tetragonal Hf4 N4 Sc1 (I4/m), Tl as a dilute alloying solute
functional: r²SCAN
enthalpy of dissolution per Tl atom: 4.05 eV
dissolution energy of thallium at saturation: 4.05 eV
volume change per Tl solute atom: 8.0 Å^3